DFT results

the Y2Mo2C3 (100) surface [C2/m, no. 12] (outermost layer a half-occupied layer of C, subsurface Y) was studied in r2SCAN, where its work function equals 4.28 eV.